First-principles data

free pair of neutral carbon and indium atoms, lowest-energy electronic solution found, vs. two non-interacting atoms / scalar-relativistic Hartree-Fock (remark: not checked against measurements) / interatomic potential at 0.15 Å: 9684.2 eV / interatomic potential at 0.2 Å: 5685.5 eV / interatomic potential at 0.25 Å: 3559.9 eV / interatomic potential at 0.3 Å: 2332.8 eV / interatomic potential at 0.35 Å: 1600.7 eV / interatomic potential at 0.4 Å: 1146.2 eV
an isolated pair of neutral Ti and Kr atoms, lowest electronic state found, relative to the separate atoms / scalar-relativistic PBE0 (remark: not checked against measurements) / interatomic potential at 1.2 Å: 59.51 eV / interatomic potential at 1.3 Å: 40.75 eV / interatomic potential at 1.4 Å: 28.13 eV / interatomic potential at 1.5 Å: 19.41 eV / interatomic potential at 1.6 Å: 13.39 eV / interatomic potential at 1.8 Å: 6.342 eV
free pair of neutral fluorine and indium atoms, lowest-energy electronic solution found, vs. two non-interacting atoms / scalar-relativistic ωB97M-V (remark: not checked against measurements) / interatomic potential at 0.2 Å: 8195.8 eV / interatomic potential at 0.25 Å: 5048.3 eV / interatomic potential at 0.3 Å: 3306.8 eV / interatomic potential at 0.35 Å: 2291.2 eV / interatomic potential at 0.4 Å: 1651.2 eV / interatomic potential at 0.45 Å: 1205.6 eV
free pair of neutral fluorine and cadmium atoms, lowest-energy electronic solution found, vs. two non-interacting atoms / scalar-relativistic CCSD(T) (remark: not checked against measurements) / interatomic potential at 0.5 Å: 866.6 eV / interatomic potential at 0.6 Å: 480.4 eV / interatomic potential at 0.7 Å: 280.8 eV / interatomic potential at 0.8 Å: 170.8 eV / interatomic potential at 0.9 Å: 106.7 eV / interatomic potential at 1 Å: 67.48 eV
free pair of neutral magnesium and nickel atoms, lowest-energy electronic solution found, vs. two non-interacting atoms / scalar-relativistic Hartree-Fock (remark: not checked against measurements) / interatomic potential at 0.15 Å: 11286.0 eV / interatomic potential at 0.2 Å: 6449.4 eV / interatomic potential at 0.25 Å: 4113.0 eV / interatomic potential at 0.3 Å: 2709.4 eV / interatomic potential at 0.35 Å: 1820.1 eV / interatomic potential at 0.4 Å: 1264.1 eV
an isolated pair of neutral In and Xe atoms, lowest electronic state found, relative to the separate atoms / scalar-relativistic LDA (remark: not checked against measurements) / interatomic potential at 2.4 Å: 1.652 eV / interatomic potential at 2.6 Å: 0.667 eV / interatomic potential at 2.8 Å: 0.177 eV / interatomic potential at 3 Å: -0.050 eV / interatomic potential at 3.25 Å: -0.149 eV / interatomic potential at 3.5 Å: -0.158 eV
an isolated pair of neutral H and Ti atoms, lowest electronic state found, relative to the separate atoms / scalar-relativistic r2SCAN (remark: not checked against measurements) / interatomic potential at 0.05 Å: 4496.1 eV / interatomic potential at 0.07 Å: 2868.5 eV / interatomic potential at 0.1 Å: 1711.4 eV / interatomic potential at 0.125 Å: 1213.0 eV / interatomic potential at 0.15 Å: 906.3 eV / interatomic potential at 0.2 Å: 560.6 eV
free pair of neutral zirconium and tin atoms, lowest-energy electronic solution found, vs. two non-interacting atoms / scalar-relativistic Hartree-Fock (remark: not checked against measurements) / interatomic potential at 1.3 Å: 75.29 eV / interatomic potential at 1.4 Å: 52.15 eV / interatomic potential at 1.5 Å: 35.93 eV / interatomic potential at 1.6 Å: 24.78 eV / interatomic potential at 1.8 Å: 11.85 eV / interatomic potential at 2 Å: 5.360 eV
free pair of neutral scandium and silver atoms, lowest-energy electronic solution found, vs. two non-interacting atoms / scalar-relativistic ωB97M-V (remark: not checked against measurements) / interatomic potential at 2 Å: 1.310 eV / interatomic potential at 2.2 Å: -0.091 eV / interatomic potential at 2.4 Å: -0.785 eV
free pair of neutral zinc and strontium atoms, lowest-energy electronic solution found, vs. two non-interacting atoms / scalar-relativistic LDA (remark: not checked against measurements) / interatomic potential at 0.25 Å: 11508.4 eV / interatomic potential at 0.3 Å: 7427.7 eV / interatomic potential at 0.35 Å: 4959.5 eV / interatomic potential at 0.4 Å: 3463.2 eV / interatomic potential at 0.45 Å: 2470.9 eV / interatomic potential at 0.5 Å: 1803.8 eV
free pair of neutral zirconium and tellurium atoms, lowest-energy electronic solution found, vs. two non-interacting atoms / scalar-relativistic Hartree-Fock (remark: not checked against measurements) / interatomic potential at 1.4 Å: 57.94 eV / interatomic potential at 1.5 Å: 39.90 eV / interatomic potential at 1.6 Å: 27.45 eV / interatomic potential at 1.8 Å: 11.87 eV / interatomic potential at 2 Å: 3.687 eV / interatomic potential at 2.2 Å: -0.187 eV
free pair of neutral potassium and cadmium atoms, lowest-energy electronic solution found, vs. two non-interacting atoms / scalar-relativistic PBE0 (remark: not checked against measurements) / interatomic potential at 1.2 Å: 63.67 eV / interatomic potential at 1.3 Å: 44.18 eV / interatomic potential at 1.4 Å: 30.95 eV / interatomic potential at 1.5 Å: 21.93 eV / interatomic potential at 1.6 Å: 15.77 eV / interatomic potential at 1.8 Å: 8.553 eV
free pair of neutral titanium and manganese atoms, lowest-energy electronic solution found, vs. two non-interacting atoms / scalar-relativistic CCSD(T) (remark: not checked against measurements) / interatomic potential at 0.25 Å: 6364.3 eV / interatomic potential at 0.3 Å: 4078.9 eV / interatomic potential at 0.35 Å: 2729.6 eV / interatomic potential at 0.4 Å: 1908.9 eV / interatomic potential at 0.45 Å: 1389.2 eV / interatomic potential at 0.5 Å: 1030.7 eV
free pair of neutral fluorine and zinc atoms, lowest-energy electronic solution found, vs. two non-interacting atoms / scalar-relativistic r2SCAN (remark: not checked against measurements) / interatomic potential at 0.45 Å: 718.5 eV / interatomic potential at 0.5 Å: 517.8 eV / interatomic potential at 0.6 Å: 287.0 eV / interatomic potential at 0.7 Å: 169.7 eV / interatomic potential at 0.8 Å: 103.2 eV / interatomic potential at 0.9 Å: 61.32 eV
free pair of neutral nitrogen and osmium atoms, lowest-energy electronic solution found, vs. two non-interacting atoms / scalar-relativistic r2SCAN (remark: not checked against measurements; lacks spin-orbit coupling, which matters here) / interatomic potential at 0.8 Å: 132.8 eV / interatomic potential at 0.9 Å: 72.61 eV / interatomic potential at 1 Å: 38.43 eV / interatomic potential at 1.1 Å: 18.57 eV / interatomic potential at 1.2 Å: 6.942 eV / interatomic potential at 1.3 Å: 0.099 eV
free pair of neutral magnesium and scandium atoms, lowest-energy electronic solution found, vs. two non-interacting atoms / scalar-relativistic PBE0 (remark: not checked against measurements) / interatomic potential at 2.8 Å: 0.131 eV
free pair of neutral magnesium and rhodium atoms, lowest-energy electronic solution found, vs. two non-interacting atoms / scalar-relativistic Hartree-Fock (remark: not checked against measurements) / interatomic potential at 0.5 Å: 1045.8 eV / interatomic potential at 0.6 Å: 590.2 eV / interatomic potential at 0.7 Å: 357.5 eV / interatomic potential at 0.8 Å: 225.8 eV / interatomic potential at 0.9 Å: 145.0 eV / interatomic potential at 1 Å: 93.15 eV
free pair of neutral sodium and bromine atoms, lowest-energy electronic solution found, vs. two non-interacting atoms / scalar-relativistic MP2 (remark: not checked against measurements) / interatomic potential at 1.1 Å: 43.55 eV / interatomic potential at 1.2 Å: 29.95 eV / interatomic potential at 1.3 Å: 20.64 eV / interatomic potential at 1.4 Å: 13.83 eV / interatomic potential at 1.5 Å: 8.699 eV / interatomic potential at 1.6 Å: 4.847 eV
free pair of neutral manganese and iodine atoms, lowest-energy electronic solution found, vs. two non-interacting atoms / scalar-relativistic ωB97M-V (remark: not checked against measurements) / interatomic potential at 1.3 Å: 48.83 eV / interatomic potential at 1.4 Å: 31.86 eV / interatomic potential at 1.5 Å: 20.50 eV / interatomic potential at 1.6 Å: 12.87 eV / interatomic potential at 1.8 Å: 4.226 eV / interatomic potential at 2 Å: 0.320 eV
an isolated pair of neutral N and Ag atoms, lowest electronic state found, relative to the separate atoms / scalar-relativistic ωB97M-V (remark: not checked against measurements) / interatomic potential at 1.6 Å: 0.969 eV / interatomic potential at 1.8 Å: -0.686 eV / interatomic potential at 2 Å: -1.143 eV
free pair of neutral helium and yttrium atoms, lowest-energy electronic solution found, vs. two non-interacting atoms / scalar-relativistic r2SCAN (remark: not checked against measurements) / interatomic potential at 0.7 Å: 77.35 eV / interatomic potential at 0.8 Å: 50.48 eV / interatomic potential at 0.9 Å: 34.06 eV / interatomic potential at 1 Å: 23.29 eV / interatomic potential at 1.1 Å: 15.94 eV / interatomic potential at 1.2 Å: 10.84 eV
an isolated pair of neutral Zn and W atoms, lowest electronic state found, relative to the separate atoms / scalar-relativistic r2SCAN (remark: not checked against measurements; lacks spin-orbit coupling, which matters here) / interatomic potential at 1 Å: 160.9 eV / interatomic potential at 1.1 Å: 101.2 eV / interatomic potential at 1.2 Å: 64.45 eV / interatomic potential at 1.3 Å: 41.73 eV / interatomic potential at 1.4 Å: 27.33 eV / interatomic potential at 1.5 Å: 18.07 eV
free pair of neutral calcium and osmium atoms, lowest-energy electronic solution found, vs. two non-interacting atoms / scalar-relativistic LDA (remark: not checked against measurements) / interatomic potential at 0.7 Å: 636.5 eV / interatomic potential at 0.8 Å: 370.7 eV / interatomic potential at 0.9 Å: 218.9 eV
free pair of neutral chromium and zinc atoms, lowest-energy electronic solution found, vs. two non-interacting atoms / scalar-relativistic Hartree-Fock (remark: not checked against measurements) / interatomic potential at 0.6 Å: 625.5 eV / interatomic potential at 0.7 Å: 360.2 eV / interatomic potential at 0.8 Å: 222.0 eV / interatomic potential at 0.9 Å: 142.6 eV / interatomic potential at 1 Å: 94.07 eV / interatomic potential at 1.1 Å: 61.81 eV
free pair of neutral scandium and tellurium atoms, lowest-energy electronic solution found, vs. two non-interacting atoms / scalar-relativistic CCSD(T) (remark: not checked against measurements) / interatomic potential at 0.3 Å: 7227.6 eV / interatomic potential at 0.35 Å: 4874.9 eV / interatomic potential at 0.4 Å: 3425.8 eV / interatomic potential at 0.45 Å: 2493.6 eV / interatomic potential at 0.5 Å: 1864.5 eV / interatomic potential at 0.6 Å: 1052.6 eV
an isolated pair of neutral Se and Sr atoms, lowest electronic state found, relative to the separate atoms / scalar-relativistic MP2 (remark: not checked against measurements) / interatomic potential at 0.35 Å: 5592.6 eV / interatomic potential at 0.4 Å: 3877.9 eV / interatomic potential at 0.45 Å: 2776.3 eV / interatomic potential at 0.5 Å: 2062.1 eV / interatomic potential at 0.6 Å: 1128.6 eV / interatomic potential at 0.7 Å: 640.9 eV
free pair of neutral aluminum and potassium atoms, lowest-energy electronic solution found, vs. two non-interacting atoms / scalar-relativistic Hartree-Fock (remark: not checked against measurements) / interatomic potential at 2.6 Å: 0.630 eV / interatomic potential at 2.8 Å: 0.330 eV
free pair of neutral chlorine and zirconium atoms, lowest-energy electronic solution found, vs. two non-interacting atoms / scalar-relativistic PBE0 (remark: not checked against measurements) / interatomic potential at 1.2 Å: 51.84 eV / interatomic potential at 1.3 Å: 33.45 eV / interatomic potential at 1.4 Å: 20.56 eV / interatomic potential at 1.5 Å: 11.83 eV / interatomic potential at 1.6 Å: 5.864 eV / interatomic potential at 1.8 Å: -0.909 eV
free pair of neutral helium and cesium atoms, lowest-energy electronic solution found, vs. two non-interacting atoms / scalar-relativistic MP2 (remark: not checked against measurements) / interatomic potential at 1.5 Å: 7.053 eV / interatomic potential at 1.6 Å: 5.154 eV / interatomic potential at 1.8 Å: 2.714 eV / interatomic potential at 2 Å: 1.419 eV / interatomic potential at 2.2 Å: 0.754 eV / interatomic potential at 2.4 Å: 0.420 eV
free pair of neutral potassium and palladium atoms, lowest-energy electronic solution found, vs. two non-interacting atoms / scalar-relativistic r2SCAN (remark: not checked against measurements) / interatomic potential at 0.6 Å: 897.8 eV / interatomic potential at 0.7 Å: 530.8 eV / interatomic potential at 0.8 Å: 310.2 eV / interatomic potential at 0.9 Å: 186.2 eV / interatomic potential at 1 Å: 115.4 eV / interatomic potential at 1.1 Å: 73.14 eV
free pair of neutral silver and mercury atoms, lowest-energy electronic solution found, vs. two non-interacting atoms / scalar-relativistic ωB97M-V (remark: not checked against measurements) / interatomic potential at 0.4 Å: 8321.6 eV / interatomic potential at 0.45 Å: 5801.4 eV / interatomic potential at 0.5 Å: 4173.7 eV / interatomic potential at 0.6 Å: 2318.4 eV / interatomic potential at 0.7 Å: 1338.3 eV / interatomic potential at 0.8 Å: 791.3 eV
free pair of neutral beryllium and copper atoms, lowest-energy electronic solution found, vs. two non-interacting atoms / scalar-relativistic r2SCAN (remark: not checked against measurements) / interatomic potential at 0.8 Å: 47.65 eV / interatomic potential at 0.9 Å: 28.71 eV / interatomic potential at 1 Å: 17.68 eV / interatomic potential at 1.1 Å: 10.92 eV / interatomic potential at 1.2 Å: 6.546 eV / interatomic potential at 1.3 Å: 3.598 eV